Within PET-OMat-S (machine-learned potential), BaAuGe2 (space group R-3m) is found to have an elastic constant C44 of 30.51 GPa, a Poisson's ratio (Hill average) of 0.294, a longitudinal speed of sound in a polycrystal of 3.191 km/s, a transverse speed of sound in a polycrystal of 1.722 km/s and an elastic Debye temperature of 194.3 K.